Computed values

monoclinic ordered Bi<sub>2</sub>Se<sub>0.5</sub>Te<sub>2.5</sub> (P2/m, No. 10) by r2SCAN+D3(BJ) => calculated energy gap 0.58 eV
orthorhombic RbTlAu<sub>2</sub>I<sub>4</sub>(001) surface (I222, No. 23), film thickness 8.7 Å by optB88-vdW => calculated energy gap 2.97 eV